C₁₄H₁₈N₂O₅Zn (space group C2/c, #15)
functional: r2SCAN+rVV10
number of electrons in occupied 2p states per C atom: 2.8
occupied C 2p band center relative to the valence band maximum: -5.49 eV
number of electrons in occupied 2p states per O atom: 4.8
occupied O 2p band center relative to the valence band maximum: -3.88 eV

C₁₆H₁₆BrF₃O₂ (space group P2₁, #4)
functional: r2SCAN+rVV10
number of electrons in occupied 2p states per C atom: 2.7
occupied C 2p band center relative to the valence band maximum: -4.95 eV
number of electrons in occupied 1s states per H atom: 0.7
occupied H 1s band center relative to the valence band maximum: -5.10 eV
number of electrons in occupied 2p states per O atom: 4.4
occupied O 2p band center relative to the valence band maximum: -4.30 eV

SrPd₂AlSn (space group P4/nmm, #129)
functional: DFT-r2SCAN
number of electrons in occupied 4d states per Pd atom: 9.4
band center ε_4d − EF of occupied Pd states: -3.39 eV
number of electrons in occupied 3p states per Al atom: 2.2
band center ε_3p − EF of occupied Al states: -2.74 eV
number of electrons in occupied 5s states per Sn atom: 1.5
band center ε_5s − EF of occupied Sn states: -7.58 eV

ScAlGe (space group Pnma)
functional: DFT-r2SCAN
number of electrons in occupied 3d states per Sc atom: 2.0
band center ε_3d − EF of occupied Sc states: -2.06 eV
number of electrons in occupied 3p states per Al atom: 2.1
band center ε_3p − EF of occupied Al states: -4.69 eV
number of electrons in occupied 4s states per Ge atom: 1.3
band center ε_4s − EF of occupied Ge states: -9.63 eV

Ba₃ScHf₂O₉ (space group P3̄m1, #164)
functional: DFT-r2SCAN
number of electrons in occupied 5p states per Ba atom: 5.9
band center ε_5p − EF of occupied Ba states: -10.45 eV
number of electrons in occupied 3d states per Sc atom: 1.2
band center ε_3d − EF of occupied Sc states: -2.14 eV
number of electrons in occupied 5d states per Hf atom: 1.8
band center ε_5d − EF of occupied Hf states: -2.63 eV

Y₂Cu₃Sn₆ (space group I4mm, #107)
functional: DFT-r2SCAN
number of electrons in occupied 5p states per Sn atom: 2.8
band center ε_5p − EF of occupied Sn states: -3.08 eV

La₂CrIr₃As₄ (space group P4̄m2, #115)
functional: DFT-r2SCAN
number of electrons in occupied 5d states per Ir atom: 8.0
band center ε_5d − EF of occupied Ir states: -3.14 eV
number of electrons in occupied 4s states per As atom: 1.5
band center ε_4s − EF of occupied As states: -12.04 eV
number of electrons in occupied 4p states per As atom: 3.5
band center ε_4p − EF of occupied As states: -4.47 eV

Ca2NiCu (space group R3m)
functional: r2SCAN+rVV10
number of electrons in occupied 3d states per Ni atom: 9.1
band center ε_3d − EF of occupied Ni states: -1.48 eV
number of electrons in occupied 3d states per Cu atom: 9.8
band center ε_3d − EF of occupied Cu states: -3.29 eV

SmFeSb₃ (space group Pbcm, #57)
functional: DFT-r2SCAN
number of electrons in occupied 5d states per Sm atom: 2.3
band center ε_5d − EF of occupied Sm states: -2.72 eV
number of electrons in occupied 3d states per Fe atom: 6.8
band center ε_3d − EF of occupied Fe states: -2.64 eV
number of electrons in occupied 5s states per Sb atom: 1.7
band center ε_5s − EF of occupied Sb states: -9.50 eV

BaZnTe₂O₇ (space group Ama2, #40)
functional: DFT-r2SCAN
number of electrons in occupied 5p states per Ba atom: 5.9
occupied Ba 5p band center relative to the valence band maximum: -10.51 eV
number of electrons in occupied 3d states per Zn atom: 9.9
occupied Zn 3d band center relative to the valence band maximum: -4.29 eV
number of electrons in occupied 5s states per Te atom: 1.0
occupied Te 5s band center relative to the valence band maximum: -9.11 eV

Cs₂Ac₂PaSe₆ (space group C2/m, #12)
functional: r2SCAN+rVV10
number of electrons in occupied 5p states per Cs atom: 6.0
occupied Cs 5p band center relative to the valence band maximum: -9.44 eV
number of electrons in occupied 6d states per Ac atom: 1.7
number of electrons in occupied 5f states per Ac atom: 0.4
occupied Ac 5f band center relative to the valence band maximum: -2.57 eV
number of electrons in occupied 6d states per Pa atom: 2.4

Y₂Ti₄Al₃N₃ (space group C2/c, #15)
functional: DFT-r2SCAN
number of electrons in occupied 4d states per Y atom: 2.0
band center ε_4d − EF of occupied Y states: -2.71 eV
number of electrons in occupied 3d states per Ti atom: 2.7
band center ε_3d − EF of occupied Ti states: -2.49 eV
number of electrons in occupied 3p states per Al atom: 2.5
band center ε_3p − EF of occupied Al states: -2.91 eV

MnAgAu₄Al₂ (space group R3̄m, #166)
functional: DFT-r2SCAN
number of electrons in occupied 3p states per Al atom: 2.7
band center ε_3p − EF of occupied Al states: -4.17 eV

LiHgNpO₅ (space group C2/c, #15)
functional: DFT-r2SCAN
number of electrons in occupied 5d states per Hg atom: 9.7
occupied Hg 5d band center relative to the valence band maximum: -5.21 eV
number of electrons in occupied 6d states per Np atom: 1.7
occupied Np 6d band center relative to the valence band maximum: -3.52 eV
number of electrons in occupied 5f states per Np atom: 3.5
occupied Np 5f band center relative to the valence band maximum: -2.18 eV

Ca₂ScSbO₆ (space group C2/m, #12)
functional: DFT-r2SCAN
number of electrons in occupied 3d states per Sc atom: 1.2
occupied Sc 3d band center relative to the valence band maximum: -2.46 eV
number of electrons in occupied 5s states per Sb atom: 0.6
occupied Sb 5s band center relative to the valence band maximum: -7.31 eV
number of electrons in occupied 5p states per Sb atom: 1.1
occupied Sb 5p band center relative to the valence band maximum: -4.18 eV

C₁₄H₈Mn₂MoN₁₂ (space group P1̄, #2)
functional: r2SCAN+rVV10
number of electrons in occupied 2p states per N atom: 3.7
occupied N 2p band center relative to the valence band maximum: -4.86 eV
number of electrons in occupied 1s states per H atom: 0.6
occupied H 1s band center relative to the valence band maximum: -7.86 eV

ordered SrGa₀.₅Al₃.₅ (space group P4̄m2, #115)
functional: DFT-r2SCAN
number of electrons in occupied 4s states per Ga atom: 1.1
band center ε_4s − EF of occupied Ga states: -6.52 eV
number of electrons in occupied 4p states per Ga atom: 2.3
band center ε_4p − EF of occupied Ga states: -3.37 eV
number of electrons in occupied 3p states per Al atom: 2.4
band center ε_3p − EF of occupied Al states: -3.16 eV

MgNi(OH)₂Cl₂ (space group P3m1, #156)
functional: r2SCAN+U+rVV10
number of electrons in occupied 3d states per Ni atom: 8.2
occupied Ni 3d band center relative to the valence band maximum: -2.81 eV
number of electrons in occupied 2p states per O atom: 5.2
occupied O 2p band center relative to the valence band maximum: -3.51 eV
number of electrons in occupied 1s states per H atom: 0.3
occupied H 1s band center relative to the valence band maximum: -6.06 eV

ThMgPd₂Ge₂ (space group P3̄m1, #164)
functional: DFT-r2SCAN
number of electrons in occupied 6d states per Th atom: 2.8
band center ε_6d − EF of occupied Th states: -2.49 eV
number of electrons in occupied 5f states per Th atom: 0.5
band center ε_5f − EF of occupied Th states: -1.68 eV
number of electrons in occupied 4d states per Pd atom: 9.3
band center ε_4d − EF of occupied Pd states: -3.52 eV

ZnC2S2O6F6 (space group R-3)
functional: r2SCAN+rVV10
number of electrons in occupied 3d states per Zn atom: 10
occupied Zn 3d band center relative to the valence band maximum: -3.55 eV
number of electrons in occupied 2p states per C atom: 1.4
occupied C 2p band center relative to the valence band maximum: -7.57 eV
number of electrons in occupied 3p states per S atom: 1.4
occupied S 3p band center relative to the valence band maximum: -5.91 eV

C₁₂H₁₇NO₃ (space group P1̄, #2)
functional: r2SCAN+rVV10
number of electrons in occupied 2p states per N atom: 4.1
occupied N 2p band center relative to the valence band maximum: -4.80 eV

C₇H₅CuN₆S (space group P2₁/c, #14)
functional: r2SCAN+rVV10
number of electrons in occupied 3d states per Cu atom: 9.7
occupied Cu 3d band center relative to the valence band maximum: -1.10 eV
number of electrons in occupied 2p states per C atom: 2.3
occupied C 2p band center relative to the valence band maximum: -6.49 eV
number of electrons in occupied 2p states per N atom: 3.1
occupied N 2p band center relative to the valence band maximum: -5.68 eV

V14WMo (space group Cmmm)
functional: DFT-r2SCAN
number of electrons in occupied 3d states per V atom: 4.0
band center ε_3d − EF of occupied V states: -1.43 eV
number of electrons in occupied 5d states per W atom: 5.2
band center ε_5d − EF of occupied W states: -2.24 eV
number of electrons in occupied 4d states per Mo atom: 5.5
band center ε_4d − EF of occupied Mo states: -2.20 eV

La₂Sc₂Bi₂P (space group I4/mmm, #139)
functional: r2SCAN+rVV10
number of electrons in occupied 6s states per Bi atom: 1.6
band center ε_6s − EF of occupied Bi states: -11.23 eV
number of electrons in occupied 6p states per Bi atom: 3.8
band center ε_6p − EF of occupied Bi states: -2.79 eV
number of electrons in occupied 3p states per P atom: 3.8
band center ε_3p − EF of occupied P states: -3.83 eV